* H-covered Si(001)-2×1, reaction H* + H* → H2(g) (recombinative desorption) at neighbouring atoms of two dimers in one row (Si-H and C-H), 2.36 nm² cell: transition-state theory on RPBE//r²SCAN+rVV10 (remark: r2SCAN+rVV10 missed its lab check on barriers) log10 of the rate constant of crossing the barrier in s⁻¹ (400 °C) -7.6, log10 of the rate constant of crossing the barrier in s⁻¹ (600 °C) -2.7, log10 of the rate constant of crossing the barrier in s⁻¹ (800 °C) 0.3, log10 of the rate constant of crossing the barrier in s⁻¹ (1000 °C) 2.5
* otherwise Br-terminated Si(001)-(2×1), reaction Si2H6(g) → SiH3* + SiH3* (dissociative adsorption) at the two atoms of one dimer (bare Si and bare Si), 2.36 nm² cell: transition-state theory on rev-vdW-DF2//r²SCAN+rVV10 (remark: r2SCAN+rVV10 missed its lab check on barriers) log10 of the rate constant of crossing the barrier in s⁻¹ (from the adsorbed state, 800 °C) 8.8, log10 of the rate constant of crossing the barrier in s⁻¹ (from the adsorbed state, 1000 °C) 9.3